Calculated properties

NaVO2 (space group R-3m) by r2SCAN+rVV10 => calculated lowest direct bandgap 0.59 eV
orthorhombic Cr1 Mo1 O4 (space group Cmmm, no. 65), start: HSE06 by G0W0 from HSE06 => QP energy gap Eg from HSE06-based G0W0 1.14 eV, minimum direct quasiparticle gap within a single spin channel (G_0W_0, HSE06 starting point) 1.35 eV, CBM exchange splitting (G0W0, HSE06 starting point) 0.84 eV, VBM spin splitting (G0W0, HSE06 starting point) 1.58 eV
trigonal C3 Fe1 Ti4 (space group P3m1, no. 156) by a learned potential, on a structure that the potential relaxed and DFT didn't => volume of the MLFF-optimized structure without DFT optimization 11.25 Å³ per atom, MLIP formation energy (MLIP-relaxed structure, no DFT relaxation) -0.633 eV atom⁻¹, MLP-predicted formation energy with respect to competing phases for a structure relaxed by the MLP only, without DFT 141 meV per atom
CaY2HfO6 (space group R3) by HSE => calculated lowest direct bandgap 6.32 eV, density 5.91 g/cm³, formation energy ΔEcp relative to the most competing phases 50 meV per atom
cubic La1 Pt4 U1 (space group F4̄3m, no. 216) by GGA-PBE => volume 19.6 Å³ per atom
tetragonal F3 Li1 (space group I4̄m2, no. 119) by GGA-PBE => volume 12.2 Å³ per atom
cubic Ag3 S4 V1 (space group P4̄3m, no. 215) by r2SCAN+rVV10 => min(donor d weight at VB edge, acceptor d weight at CB edge) 29 %
rhombohedral As1 Lu3 Se4 Tl2 (space group R3̄m, no. 166) by LAK => calculated smallest vertical gap minus band gap with the Lebeda–Aschebrock–Kümmel (LAK) functional 1.29 eV